DFT results

Q: What does transition-state theory on optB88-vdW//r²SCAN+rVV10 give for the reaction [C6H17N2Si]* + Ru(tmm)(CO)3 → [C6H17N2Si]Ru(tmm)(CO)2* + CO (Ru(tmm)(CO)3 = tricarbonyl(trimethylenemethane)ruthenium) at a full inhibitor layer of bis(dimethylamino)dimethylsilane (bound by SiMe2(NMe2)2 → SiC6H17N2* + ½ H2; 1.9 per nm²) on bare Ru(0001) surface (1.57 nm² cell, gas at 10 Pa) (remark: not checked against measurements; an unconfirmed saddle; with estimated vibrations)?
A: The log10(net TOF / s⁻¹) at 150 °C, without competing reactions is -16.1, the log10(net TOF / s⁻¹) at 250 °C, without competing reactions is -13.3 and the log10(net TOF / s⁻¹) at 350 °C, without competing reactions is -11.3.

Q: What does LAK on r²SCAN geometries give for an O atom (bonded to 3 Ga; 2.75 Å from the defect) at interstitial H (charge +1; as a hydroxyl; nearest metals Ga at 2.4 Å, Ga at 2.5 Å, Ga at 3.0 Å, Ga at 3.3 Å and Ga at 3.4 Å) in amorphous Ga2O3 (remark: such values missed their lab check; a learned potential made the glass; the sign means little, as η is near 1)?
A: The nuclear quadrupole coupling constant C_Q of ¹⁷O is -4.69 MHz.

Task: estimate the PBEsol result for a freestanding [110]-oriented nanowire, 0.46 nm in diameter, of cobalt metal (Co) (Fm-3m, no. 225) (4 atoms per repeat).
Answer: average relaxation-induced bond strain with respect to the ideal as-cut geometry -3.8 % and max. NW cross-sectional width (nucleus to nucleus) 3.2 Å

Task: estimate the ωB97M-V//ωB97X-D3(BJ) result for the gas-phase dissociative ionization e⁻ + SiF2(SMe) → SiF2 + SMe⁺ + 2 e⁻ (remark: not checked against measurements).
Answer: thermodynamic threshold (T = 0 K) 10.65 eV

Task: estimate the ωB97M-V/C-PCM//B3LYP-D4 result for the aqueous cleavage of the Ge-Si bond of Ge(SiH3)(OH)2-SiH3 (a cluster model of SiGe) by HF2⁻ (1 further explicit water, etchant at 1 mol/L, associative path) (remark: this method missed its lab check; with so few waters the separated reactants lie too high, so the etchant seems too reactive).
Answer: G(reactant complex) − G(separated reactants) at 25 °C 12.3 kJ/mol, ΔG‡(TS1) vs. separated reactants (Ge–F formation, 25 °C) 51.6 kJ/mol, ΔG(INT1, adduct) at 25 °C relative to separated reactants 29.5 kJ/mol, ΔG of the second intermediate vs. separated reactants (bond broken, new group bound to the center, 25 °C) 113.4 kJ/mol, Gibbs free energy of TS3 (3 H transfers) relative to the separated reactants at 25 °C 123.2 kJ/mol and ΔG_PC relative to isolated reactants (T = 25 °C) -33.6 kJ/mol

Q: What does RPBE + harmonic transition-state theory on rescaled r²SCAN geometries and vibrations give for B_i diffusion in ruthenium monosilicide (RuSi) (Pm-3m, no. 221) (under 1 bar each of B2H6 and H2, as if the solution stayed dilute and no compound formed) (remark: not checked against measurements)?
A: The log10 P (permeability in atoms/m/s, T = 100 °C) is -25.1, the log10 P (permeability in atoms/m/s, T = 400 °C) is -1.5 and the log10 P (permeability in atoms/m/s, T = 800 °C) is 9.6.

Task: estimate the r²SCAN ΔSCF on r²SCAN+rVV10 geometries result for a surface Ir atom (bonded to 9 Ir, and to C of the adsorbate; 0.1 Å above the adsorbate-free surface's top heavy atom; one of 3 alike) beside the adsorbed product of the step Pt(MeCp)Me3 → C9H15Pt* + H* (Pt(MeCp)Me3 dissociates at a C-H bond of the ring's methyl) on bare Ir(111) (coverage 0.98 per nm²) (remark: its lab check passed, but had no case like this; the product may have lower forms).
Answer: Fermi-referenced Ir 4f7/2 XPS binding energy calibrated to a single measured peak 60.55 eV, E_B(Ir 4f7/2) − E_B(substrate Ir 4f7/2) -0.26 eV, initial-state part of BE(Ir 4f7/2) − BE(substrate Ir 4f7/2) -0.37 eV and final-state term of ΔE_B(Ir 4f7/2) relative to the substrate peak 0.11 eV

Task: estimate the PBEsol + defect scattering theory result for an Au substitutional (Au_Al) in aluminium (Al) (Fm-3m, no. 225).
Answer: residual resistivity increase per at.% of defects, dilute limit 1.62 μΩ cm per at.%

Q: What does transition-state theory with Eckart tunneling on ωB97M-V//ωB97X-D3(BJ) give for the gas-phase silylation Rh(CH2CHCH2)(CO)2 + Si2H6 → Rh(SiH3)(CO)2 + SiH3CH2CHCH2 (remark: not checked against measurements)?
A: The log10 k_HPL at 100 °C (k in cm³/molecule/s) is -19.4, the log10 k_HPL at 200 °C (k in cm³/molecule/s) is -18.5, the log10 k_HPL at 300 °C (k in cm³/molecule/s) is -17.8 and the log10 k_HPL at 400 °C (k in cm³/molecule/s) is -17.4.

Q: What does HSE06+rVV10 on r²SCAN+rVV10 geometries give for single Mo atom on suspended single-layer 1T-HfSe2 with one V_Se in the top face (where it lands from above, in a periodic sheet of 47 atoms)?
A: The highest occupied level relative to vacuum on the atom side is -5.59 eV and the absolute LUMO level on the vacuum scale, atom side is -4.55 eV.

Q: What does PBE0-D3(BJ)//ωB97X-D3(BJ) give for the gas-phase reaction CH3CH2OH + Si(OH)3(Si(OH)3) → SiH(OH)3 + Si(OH)3(OCH2CH3) (second reactant: a molecular model of an oxygen vacancy, which is an Si-Si bond; surface modeled: silica) (remark: not checked against measurements)?
A: The activation enthalpy ΔH‡ at 298 K for the singlet pathway from isolated reactants is 92.4 kJ/mol.

Task: estimate the r2SCAN result for an O atom (bonded to 1 Ga and 2 Zn; 2.94 Å from the defect) at an O vacancy (charge 0; the missing O was bonded to 2 Ga and 1 Zn; nearest metals Ga at 1.4 Å, Ga at 1.6 Å, Zn at 1.7 Å, Ga at 3.1 Å and Ga at 3.5 Å) in amorphous indium gallium zinc oxide with an atomic ratio of In:Ga:Zn = 1:1:4 (remark: such values missed their lab check; a learned potential made the glass; the sign means little, as η is near 1).
Answer: nuclear quadrupole coupling constant C_Q of ¹⁷O -3.80 MHz and asymmetry parameter of the nuclear quadrupole interaction 0.98

Task: estimate the ωB97M-V//r²SCAN+rVV10 result for SO2 on an amorphous HfO2 film surface with [OH] = 6.7 nm⁻² (coverage 0.84 per nm², intact) (remark: not checked against measurements; distant slab atoms move, so it may depend on the cell's size; one small patch, and a learned potential made the glass).
Answer: binding energy to the surface (negative if bound) -1.10 eV

Q: What does r²SCAN+rVV10 give for the reaction [C6H5N]H* + Mo(NtBu)2(NMe2)2 → [C6H5N]Mo(NtBu)2(NMe2)* + HNMe2 (Mo(NtBu)2(NMe2)2 = bis(tert-butylimido)bis(dimethylamido)molybdenum) at a full inhibitor layer of aniline (bound by aniline → C6H6N* + ½ H2; 2.0 per nm²) on bare W(110) surface (1.48 nm² cell) (remark: not checked against measurements; from a constrained structure, not a true saddle)?
A: The apparent activation energy relative to the separated reactants is -0.68 eV and the activation energy E_a referenced to the adsorbed state is 0.47 eV.

Q: What does RPBE at r²SCAN's lattice give for an O substitutional (O_Si) in elemental silicon (Si) (charge +1, C2v symmetry, local vibrational mode: the highest of 2, an asymmetric Si-O-Si stretch)?
A: The harmonic wavenumber for a supercell of 64 lattice sites with single-k-point sampling is 713 cm-1.

Task: estimate the ωB97M-V/SMD//B3LYP-D4 result for the aqueous reaction HF + Si(OH)3(OHf(OH)3) → Si(OH)4 + HfF(OH)3 (undissociated molecules at 1 mol/L in pure water, no explicit solvent) (remark: checked against only a few measurements; the continuum hydrates HF too weakly).
Answer: G(products) − G(reactants) at 25 °C -39.2 kJ/mol and electronic reaction energy -32.7 kJ/mol